R-3m RbLaSe2(0001) on P-3m1 TiS2(0001) / r2SCAN+rVV10 with HSE06 band edges / band offset VBM(RbLaSe₂) − VBM(TiS₂) 0.09 eV / band offset CBM(RbLaSe₂) − CBM(TiS₂) 2.35 eV
monolayer MoS2 on Cu(111) / r2SCAN+rVV10 with HSE06 band edges (remark: this method failed a lab check: a barrier's change between two contacts, against spectra) / Schottky barrier to the conduction band 0.493 eV / Schottky barrier to the valence band 1.585 eV
Mg0.0625Zn0.9375O/Mg0.375Zn0.625O on Mg0.3125Zn0.6875O(0001) / HSE06 + SOC / band offset CBM(Mg₀.₃₇₅Zn₀.₆₂₅O) − CBM(Mg₀.₀₆₂₅Zn₀.₉₃₇₅O) 0.438 eV / computed bandgap of Mg₀.₀₆₂₅Zn₀.₉₃₇₅O 2.606 eV / computed bandgap of Mg₀.₃₇₅Zn₀.₆₂₅O 3.341 eV
cubic Co₂MnSi(110) deposited on cubic ZnSe(110) / r2SCAN+rVV10 with HSE06 band edges (remark: this method failed a lab check: a barrier's change between two metals on one substrate) / Schottky barrier to the conduction band 0.13 eV / Schottky barrier to the valence band 2.21 eV
1L BiOCl in contact with HfN(100) / r2SCAN+rVV10 with HSE06 band edges (remark: this method failed a lab check: a barrier's change between two contacts, against spectra) / Schottky barrier to the valence band 4.343 eV
film of Be₃Sb on a-Al₂O₃ / r²SCAN (remark: a learned potential made the glass; this method failed a lab check: effective work function on HfO₂) / Φ_m,eff 3.609 eV
Si(001)/Ir interface / r2SCAN with HSE06 band edges / Schottky barrier to the conduction band 0.62 eV / Schottky barrier to the valence band 0.50 eV [experimental value: Ir on Si: Schottky barrier for electrons = 0.9 eV ((111) face, laterally homogeneous, image-force corrected, I/V), Schottky barrier for holes = 0.25 eV ((001) face, laterally homogeneous, image-force corrected, I/V)]
cubic RhSi(110) deposited on pyrite-type PtAs₂(110) / r2SCAN+rVV10 with HSE06 band edges (remark: this method failed a lab check: a barrier's change between two metals on one substrate) / Schottky barrier to the conduction band 0.24 eV